Relaxed structures from a DFT study of an adlayer of CH3O on Al-terminated NiAl(100)

They can include metastable forms and reference structures, such as a clean host or a free molecule. Learned potentials proposed many of the starting structures, and made any amorphous part.

A slab (Al48C13H39Ni36O13), relaxed in rev-vdW-DF2 with the first 48 atoms held:
149
Lattice="10.3862 0 0 -3.9947 9.5872 0 0 0 27.5" pbc="T T F"
Al 1.997 0.4 6
Al 5.992 1.198 6
Al -0.399 1.997 6
Al 3.595 2.796 6
Al 7.59 3.595 6
Al 1.198 4.394 6
Al 5.193 5.193 6
Al -1.198 5.992 6
Al 2.796 6.791 6
Al 6.791 7.59 6
Al 0.399 8.389 6
Al 4.394 9.188 6
Ni 0 0 7.44
Ni 3.995 0.799 7.44
Ni 7.989 1.598 7.44
Ni 1.598 2.397 7.44
Ni 5.593 3.196 7.44
Ni -0.799 3.995 7.44
Ni 3.196 4.794 7.44
Ni 7.19 5.593 7.44
Ni 0.799 6.392 7.44
Ni 4.794 7.19 7.44
Ni -1.598 7.989 7.44
Ni 2.397 8.788 7.44
Al 1.997 0.4 8.881
Al 5.992 1.198 8.881
Al -0.399 1.997 8.881
Al 3.595 2.796 8.881
Al 7.59 3.595 8.881
Al 1.198 4.394 8.881
Al 5.193 5.193 8.881
Al -1.198 5.992 8.881
Al 2.796 6.791 8.881
Al 6.791 7.59 8.881
Al 0.399 8.389 8.881
Al 4.394 9.188 8.881
Ni 0 0 10.321
Ni 3.995 0.799 10.321
Ni 7.989 1.598 10.321
Ni 1.598 2.397 10.321
Ni 5.593 3.196 10.321
Ni -0.799 3.995 10.321
Ni 3.196 4.794 10.321
Ni 7.19 5.593 10.321
Ni 0.799 6.392 10.321
Ni 4.794 7.19 10.321
Ni -1.598 7.989 10.321
Ni 2.397 8.788 10.321
Al 2.004 0.437 11.678
Al -0.434 2.021 11.682
Al 1.239 4.443 11.718
Al -1.261 5.997 11.708
Al 2.822 6.746 11.721
Al 0.443 8.356 11.69
Al 4.41 9.167 11.748
Al 6.007 1.248 11.771
Al 7.543 3.607 11.84
Al 5.163 5.121 11.818
Al 6.786 7.646 11.793
Al 3.647 2.723 11.881
Ni -1.498 8.052 13.04
Ni 7.994 1.546 13.111
Ni 1.457 2.522 13.094
Ni -0.766 4.051 13.063
Ni 7.106 5.678 13.083
Ni 2.432 8.763 13.149
Ni -0.023 0.152 13.2
Ni 4.17 0.615 13.207
Ni 0.633 6.366 13.211
Ni 3.273 4.612 13.341
Ni 4.83 7.174 13.253
Ni 5.877 3.372 13.826
Al 2.06 0.503 14.257
Al 2.734 6.762 14.368
Al -0.582 2.157 14.509
Al -1.424 5.958 14.548
Al 1.183 4.457 14.608
Al 6.166 1.062 14.711
Al 0.482 8.184 14.726
Al 4.543 9.154 14.73
Al 3.897 2.541 15.056
Al 6.327 7.105 15.116
Al 4.466 5.028 15.424
O -2.327 7.348 15.597
O 2.553 1.466 15.731
Al 7.311 3.473 15.89
O 7.265 0.125 15.963
O -1.983 4.922 15.982
O 3.185 6.291 16.056
H -1.063 8.92 16.053
H -2.816 9.214 16.148
O 5.142 1.616 16.16
O 8.942 2.37 16.163
H 0.625 1.289 16.322
O 0.829 4.548 16.329
C -2.022 8.492 16.329
O 5.679 8.493 16.264
O 5.805 5.805 16.418
O 3.707 3.745 16.532
O 0.443 7.605 16.523
C 1.571 1.708 16.696
H 1.443 2.772 16.832
H 2.328 7.848 16.995
H -0.645 5.908 17.089
H 1.264 9.434 17.126
C -1.627 5.489 17.239
C 3.164 7.186 17.153
H 4.076 7.755 17.153
C 7.487 0.482 17.326
H 3.726 0.705 17.337
C 4.808 0.816 17.267
H -1.971 8.294 17.403
H 8.541 0.553 17.518
H 7.036 1.449 17.521
C -0.922 2.534 17.492
H -0.305 3.417 17.525
H -2.312 6.29 17.517
O 6.774 3.398 17.61
C 1.316 4.782 17.612
H 2.323 5.162 17.585
H 1.808 1.2 17.65
C 6.019 8.62 17.656
H -0.341 1.671 17.818
C 3.814 3.371 17.906
C 5.662 5.795 17.856
C 0.261 7.796 17.911
H 6.727 7.845 17.948
H -3.896 9.585 17.867
H -1.612 4.743 18.032
H 3.062 9.326 18.012
H 3.117 2.564 18.144
H 4.826 3.039 18.103
H 5.22 4.862 18.148
H 3.042 6.654 18.108
H 5.173 1.239 18.214
H 8.651 2.619 18.197
H 1.33 3.861 18.231
H 0.693 5.486 18.173
H 5.035 6.602 18.214
H -0.304 8.697 18.187
H 6.635 5.855 18.344
H 5.15 8.525 18.319
H -0.297 6.971 18.373
H 1.219 7.852 18.457
H 3.559 4.209 18.567
C 6.897 3.334 18.991
H 7.07 2.298 19.358
H 7.722 3.957 19.399
H 5.979 3.684 19.506

A slab (Al48C13H39Ni36O13), relaxed in rev-vdW-DF2 with the first 48 atoms held:
149
Lattice="10.3862 0 0 -3.9947 9.5872 0 0 0 27.5" pbc="T T F"
Al 1.997 0.4 6
Al 5.992 1.198 6
Al -0.399 1.997 6
Al 3.595 2.796 6
Al 7.59 3.595 6
Al 1.198 4.394 6
Al 5.193 5.193 6
Al -1.198 5.992 6
Al 2.796 6.791 6
Al 6.791 7.59 6
Al 0.399 8.389 6
Al 4.394 9.188 6
Ni 0 0 7.44
Ni 3.995 0.799 7.44
Ni 7.989 1.598 7.44
Ni 1.598 2.397 7.44
Ni 5.593 3.196 7.44
Ni -0.799 3.995 7.44
Ni 3.196 4.794 7.44
Ni 7.19 5.593 7.44
Ni 0.799 6.392 7.44
Ni 4.794 7.19 7.44
Ni -1.598 7.989 7.44
Ni 2.397 8.788 7.44
Al 1.997 0.4 8.881
Al 5.992 1.198 8.881
Al -0.399 1.997 8.881
Al 3.595 2.796 8.881
Al 7.59 3.595 8.881
Al 1.198 4.394 8.881
Al 5.193 5.193 8.881
Al -1.198 5.992 8.881
Al 2.796 6.791 8.881
Al 6.791 7.59 8.881
Al 0.399 8.389 8.881
Al 4.394 9.188 8.881
Ni 0 0 10.321
Ni 3.995 0.799 10.321
Ni 7.989 1.598 10.321
Ni 1.598 2.397 10.321
Ni 5.593 3.196 10.321
Ni -0.799 3.995 10.321
Ni 3.196 4.794 10.321
Ni 7.19 5.593 10.321
Ni 0.799 6.392 10.321
Ni 4.794 7.19 10.321
Ni -1.598 7.989 10.321
Ni 2.397 8.788 10.321
Al 1.98 0.418 11.728
Al -0.344 2.002 11.725
Al 3.579 2.752 11.72
Al 1.201 4.326 11.703
Al 5.237 5.235 11.744
Al 2.792 6.848 11.736
Al 0.425 8.38 11.712
Al 6.037 1.142 11.814
Al 7.57 3.582 11.793
Al -1.342 5.987 11.79
Al 6.761 7.663 11.808
Al 4.425 9.199 11.832
Ni 3.176 4.768 13.026
Ni 0.689 6.244 13.013
Ni 5.474 3.188 13.059
Ni -0.777 3.949 13.11
Ni -1.582 8.076 13.124
Ni 0.069 0.153 13.218
Ni 3.918 0.732 13.158
Ni 4.747 7.139 13.186
Ni 8.295 1.627 13.34
Ni 1.725 2.375 13.32
Ni 7.038 6.043 13.578
Ni 2.803 9.049 13.652
Al 2.731 6.796 14.399
Al 0.504 8.261 14.4
Al 5.049 5.012 14.535
Al 6.232 1.57 14.551
Al 7.67 3.895 14.61
Al 1.335 4.543 14.579
Al -1.141 6.096 14.636
Al 1.938 0.329 14.782
Al -0.224 2.236 14.868
Al 3.671 2.517 15.013
Al 6.615 7.287 15.586
Al 8.275 0.317 15.72
O 5.015 1.356 15.84
O 7.217 2.649 15.896
O 0.447 3.696 15.935
O -1.923 5.007 15.927
O 2.201 5.764 15.875
O -0.267 7.153 15.917
O 4.348 4.007 16.037
O 5.102 8.289 15.998
O -2.701 8.745 16.115
H 1.599 8.994 16.083
H -0.178 9.355 16.169
O 2.614 1.595 16.334
C 4.824 0.115 16.426
H 4.297 6.452 16.441
O 9.589 1.39 16.527
H 3.201 7.843 16.543
C 4.21 7.493 16.749
H 1.558 7.298 17.121
O 7.277 0.318 17.22
C 6.674 3.002 17.166
C 1.055 3.449 17.184
H 2.085 3.776 17.157
H 6.48 4.074 17.181
C -1.534 4.679 17.246
C 1.852 6.251 17.16
O 6.59 6.436 17.205
C -0.754 7.403 17.235
H 1.042 2.392 17.332
H 5.773 2.422 17.321
H -1.374 3.612 17.32
H -1.759 7.003 17.336
C 4.283 4.36 17.43
H -0.775 8.465 17.444
H 4.899 0.144 17.513
H -0.611 5.185 17.496
C -3.048 9.108 17.453
H 1.049 0.585 17.558
H 4.923 5.223 17.596
H 1.026 5.678 17.566
H 6.312 8.821 17.648
C 3.044 1.53 17.707
H 3.272 4.596 17.736
H 4.067 1.89 17.811
H 4.388 7.573 17.829
H 2.684 6.18 17.873
C 9.465 1.46 17.972
H 7.347 2.76 17.985
H 0.535 3.932 18.022
H 8.086 4.988 17.956
H -0.122 6.959 18.015
H 3.004 0.517 18.113
H 4.629 3.559 18.084
H -2.416 8.615 18.199
H 8.664 2.122 18.288
H 9.246 0.475 18.376
H 2.421 2.152 18.367
H -0.009 1.806 18.459
C 2.949 9.548 18.505
C 6.552 6.514 18.595
H 2.256 8.68 18.558
H 6.442 0.8 19.039
H 6.239 5.546 19.039
H 7.542 6.746 19.041
H 5.854 7.281 18.993
H 3.818 9.26 19.139

A slab (Al48C13H39Ni36O13), relaxed in rev-vdW-DF2 with the first 48 atoms held:
149
Lattice="10.3862 0 0 -3.9947 9.5872 0 0 0 27.5" pbc="T T F"
Al 1.997 0.4 6
Al 5.992 1.198 6
Al -0.399 1.997 6
Al 3.595 2.796 6
Al 7.59 3.595 6
Al 1.198 4.394 6
Al 5.193 5.193 6
Al -1.198 5.992 6
Al 2.796 6.791 6
Al 6.791 7.59 6
Al 0.399 8.389 6
Al 4.394 9.188 6
Ni 0 0 7.44
Ni 3.995 0.799 7.44
Ni 7.989 1.598 7.44
Ni 1.598 2.397 7.44
Ni 5.593 3.196 7.44
Ni -0.799 3.995 7.44
Ni 3.196 4.794 7.44
Ni 7.19 5.593 7.44
Ni 0.799 6.392 7.44
Ni 4.794 7.19 7.44
Ni -1.598 7.989 7.44
Ni 2.397 8.788 7.44
Al 1.997 0.4 8.881
Al 5.992 1.198 8.881
Al -0.399 1.997 8.881
Al 3.595 2.796 8.881
Al 7.59 3.595 8.881
Al 1.198 4.394 8.881
Al 5.193 5.193 8.881
Al -1.198 5.992 8.881
Al 2.796 6.791 8.881
Al 6.791 7.59 8.881
Al 0.399 8.389 8.881
Al 4.394 9.188 8.881
Ni 0 0 10.321
Ni 3.995 0.799 10.321
Ni 7.989 1.598 10.321
Ni 1.598 2.397 10.321
Ni 5.593 3.196 10.321
Ni -0.799 3.995 10.321
Ni 3.196 4.794 10.321
Ni 7.19 5.593 10.321
Ni 0.799 6.392 10.321
Ni 4.794 7.19 10.321
Ni -1.598 7.989 10.321
Ni 2.397 8.788 10.321
Al 1.182 4.426 11.73
Al -1.174 5.943 11.735
Al 2.762 6.766 11.715
Al 6.779 7.509 11.707
Al 0.377 8.387 11.673
Al 4.374 9.282 11.733
Al 5.899 1.221 11.773
Al -0.339 2.008 11.835
Al 3.599 2.829 11.831
Al 5.207 5.181 11.786
Al 2.075 0.49 11.867
Al 7.695 3.491 11.852
Ni 4.691 7.211 13.027
Ni 6.411 9.403 13.047
Ni -1.64 7.91 13.102
Ni 2.393 8.746 13.057
Ni 3.113 4.852 13.159
Ni 7.316 5.514 13.209
Ni 0.789 6.472 13.191
Ni 1.579 2.642 13.266
Ni 5.71 3.299 13.256
Ni -0.594 4.135 13.423
Ni 3.825 1.614 13.967
Ni 8.949 1.816 13.988
Al 0.275 8.914 14.277
Al 6.432 1.285 14.38
Al 4.461 9.192 14.483
Al 1.694 0.385 14.625
Al 6.721 7.493 14.556
Al 4.843 4.975 14.724
Al -1.096 6.135 14.706
Al 7.735 3.655 14.753
Al 1.307 4.539 15.025
Al 2.458 7.322 14.977
O 5.699 6.341 15.678
O 1.018 8.312 15.844
O 0.953 1.425 15.932
O -2.772 8.438 15.914
O 3.794 8.246 15.962
O 2.336 5.83 16.063
O 6.114 1.486 16.209
Al 4.43 2.158 16.208
Al -0.645 2.37 16.267
O 4.466 3.989 16.335
H 7.571 6.012 16.459
O -0.899 6.289 16.456
O 8.19 3.423 16.616
H 6.431 4.68 16.61
O 0.534 3.823 16.712
C 6.538 5.755 16.66
H 2.411 2.581 16.766
H 2.643 0.792 16.901
C 1.923 1.61 16.932
H -0.717 8.335 16.903
C 0.31 8.663 17.025
H 4.356 0.151 17.186
C 6.685 0.818 17.327
H 7.767 0.906 17.265
C 4.392 8.191 17.257
C -3.012 8.612 17.314
H 5.118 8.996 17.322
H 2.392 9.367 17.297
H 0.896 6.339 17.41
C 1.971 6.303 17.375
H 4.869 7.229 17.414
H 2.366 7.303 17.522
H -3.579 9.526 17.479
H 4.226 5.623 17.562
C 4.297 4.543 17.651
H 6.252 6.069 17.672
H 6.816 7.775 17.727
O 9.613 1.452 17.82
H 6.522 3.11 17.833
C -1.182 6.137 17.812
H 1.48 1.614 17.931
C 7.555 3.46 17.902
H 0.73 8.209 17.928
H -2.069 8.677 17.872
O 4.309 2.005 17.99
C 0.766 3.871 18.14
H 3.389 4.143 18.099
H -1.151 5.09 18.102
H -2.159 6.532 18.11
H 3.668 8.343 18.069
H 2.371 5.675 18.163
H 6.317 1.261 18.255
H 5.125 4.272 18.315
H 7.547 4.465 18.334
H 1.776 3.533 18.403
H -0.462 6.684 18.451
H 8.095 2.809 18.59
H 0.062 3.199 18.634
H 0.628 4.86 18.56
H 3.28 0.586 19.125
C 9.466 1.096 19.147
C 3.917 1.495 19.208
H 10.095 0.215 19.406
H 8.419 0.823 19.402
H 4.793 1.207 19.83
H 3.334 2.236 19.798
H -0.623 1.905 19.851
